Simulation summary

the reaction SiCl2I* → SiClI* + Cl* on Si-terminated HfSi(210) (axes b < c < a) by RPBE//rev-vdW-DF2 (remark: not checked against measurements) -> energy of reaction with all species adsorbed separately -0.31 eV
copper incorporated substitutionally at one lattice site 4.0 Å into ferromagnetic nickel from its (111) surface by r2SCAN+rVV10 on rescaled rev-vdW-DF2 geometries (remark: the same calculation in rev-vdW-DF2 missed its lab check on pure metals) -> substitution energy ΔE<sub>sub</sub> (Cu source: solid Cu, Ni sink: bulk ferromagnetic Ni) 0.25 eV
am-InGaZnO<sub>4</sub>, O atom (bonded to 1 In, 2 Ga and 1 Zn; 3.46 Å from the defect) at interstitial H (charge -1; as a hydroxyl; nearest metals Zn at 2.4 Å, Zn at 2.5 Å, Ga at 2.5 Å, Ga at 2.5 Å and In at 2.8 Å) by HSE06 on r2SCAN geometries (remark: such values missed their lab check; a learned potential made the glass; metals trap two of the electrons, and in HSE06 such forms are almost never as stable as charge +1) -> ¹⁷O quadrupole coupling C_Q (eQV_zz/h) 2.16 MHz
gas-phase oxidative addition of H<sub>2</sub> to Pt(PF<sub>3</sub>)<sub>3</sub> to form PtH<sub>2</sub>(PF<sub>3</sub>)<sub>3</sub> by transition-state theory with Eckart tunneling on ωB97M-V//ωB97X-D3(BJ) (remark: this method missed its lab check on rates; part of the path wasn't followed, so the barrier may be higher; may be far slower at low pressure) -> log10 rate constant (cm3 molecule-1 s-1, 100 °C, high-P limit) -14.2, log10 rate constant (cm3 molecule-1 s-1, 200 °C, high-P limit) -13.6, log10 rate constant (cm3 molecule-1 s-1, 300 °C, high-P limit) -13.1, log10 rate constant (cm3 molecule-1 s-1, 400 °C, high-P limit) -12.8